monoclinic SnIn₂SiO₇ (Cm), (010) surface, 4.4 Å slab / PBEsol / surface energy: 1.2 J/m2
Nb₂STe₂Se, ultrathin sheet / optB86b-vdW / work function: 5.2 eV
hexagonal Rh₃W (P6₃/mmc), (0001) surface, 6.6 Å slab / PBEsol / computed band gap: 0.0 eV
monoclinic Al₂GaIn₂P₅ (Cm), In_Al× (site 1 of 2), 30-atom simulation cell, with respect to the elemental phases / r²SCAN / formation energy: 0.7 eV
NiPdGeSi, (100)-cut slab, ca. 8 Å thick, in the ordered crystal's own setting, outermost Ge sites occupied by Ta / PBEsol / work function: 4.4 eV
trigonal WNbSe₃Te (P3m1), W_Se× (site 1 of 3), 24-atom supercell / PBE / density of states within about 0.4 eV of the Fermi level: 0.624 states/eV per atom
ThCr2Si2-type Ir₂LaSi₂, (100) surface, 6.2 Å slab / vdW-DF-cx / density of states within about 0.2 eV of the Fermi level: 0.625 states/eV per atom
Ga3V3N8 (P-6), C substituting for N (next to 3 V), 1 in 16 / AM05 (remark: doubtful) / density of states within about 0.4 eV of the Fermi level: 0.127 states/eV per atom
zinc-blende BP (F-43m), (110) surface, 8.0 Å film / LDA / ionization energy: 5.9 eV
monoclinic Ge₃Sb₂Se₃Te₃ (Cm) / PET-MAD-S 1.6 (machine-learned potential) / volume: 29 Å³/atom
CuAl4 (Immm), neutral Al vacancy (next to 8 Al and 4 Cu), 35-atom cell / r²SCAN / density of states within about 0.4 eV of the Fermi level: 0.367 states/eV per atom
monoclinic Al₄InP₃As₂ (Cm), (010) surface, 6.0 Å slab / PBE / electron affinity: 4.9 eV
tetragonal In₃P₂Sb (I-4m2), Sb_P×, 30-atom simulation cell, with respect to the elemental phases / PBEsol / formation energy: 0.3 eV
monoclinic Co₃Ir₃MoTi (Pm), Ru_Ir (site 1 of 3), 16.7% Ru substitution / PBEsol / density of states within about 0.4 eV of the Fermi level: 0.945 states/eV per atom
cubic CaF₂ (calcium fluoride) (Fm-3m), V_Ca×, supercell of 24 atoms, under fluorine-rich conditions / PBE+rVV10L (remark: doubtful: it includes the strain energy of another functional's geometry) / formation energy: 1.9 eV
V2MoO8 (Cm), sheet, 1 layer / LDA / hole mass (harmonic mean over directions): 6.914 m_e